[PBEsol] CsLa2CuSe4 in No. 63, neutral La-site vacancy (V_La), 32-atom cell, chemical potentials of the pure elements (remark: doubtful): formation energy E_f = 7.34 eV
[vdW-DF3-opt2] YZrAs in I4/mmm, neutral Y interstitial, 30-atom cell, from the pure elements (remark: doubtful: it includes the strain energy of another functional's geometry): formation energy E_f = 4.68 eV
[PBEsol] matlockite-type BaFI in P4/nmm, neutral I vacancy, 24-atom cell, from the pure elements: formation energy E_f = 3.71 eV
[HSE06] Sc3Sb2Te in No. 194, neutral Te antisite on the Sc site (Te_Sc) (next to 6 Sb), 48-atom cell, chemical potentials of the pure elements (remark: doubtful: it includes the strain energy of another functional's geometry): formation energy E_f = 5.33 eV
[HSE06] Sc3C2Sb in No. 194, neutral Sb antisite on the Sc site (Sb_Sc) (3-fold site), 36-atom cell, chemical potentials of the pure elements (remark: doubtful: it includes the strain energy of another functional's geometry): formation energy E_f = 2.18 eV
[HSE06] PtPd9Zn2 in P4/mmm, neutral Pd vacancy (site 3 of 4), 48-atom cell, from the pure elements (remark: doubtful: it includes the strain energy of another functional's geometry): formation energy E_f = 1.13 eV
[HSE06] Ta2NbWS8 in No. 156, neutral W-site vacancy (V_W), 48-atom cell, chemical potentials of the pure elements (remark: doubtful: it includes the strain energy of another functional's geometry): formation energy E_f = 6.65 eV
[TPSS] AuNbS3 in No. 63, neutral H interstitial (H_i), 30-atom cell, chemical potentials of the pure elements (remark: doubtful: it includes the strain energy of another functional's geometry): formation energy E_f = 0.78 eV
[HSE06] NbMo3As6 in No. 8, neutral Nb antisite on the Mo site (Nb_Mo) (next to 6 As, 3 Mo and 2 Nb), 30-atom cell, chemical potentials of the pure elements (remark: doubtful: it includes the strain energy of another functional's geometry): formation energy E_f = -0.60 eV
[PBEsol] ZnGeN2 in R3m, neutral Ge vacancy, 28-atom cell, from the pure elements: formation energy E_f = 4.76 eV
[HSE06] MnBiS2Br in No. 12, neutral S-site vacancy (V_S) (4-fold site), 30-atom cell, chemical potentials of the pure elements (remark: not the ground state; doubtful: it includes the strain energy of another functional's geometry): formation energy E_f = 2.14 eV
[r2SCAN] RuRh2Co in No. 123, neutral Rh-site vacancy (V_Rh), 32-atom cell, chemical potentials of the pure elements: formation energy E_f = 2.33 eV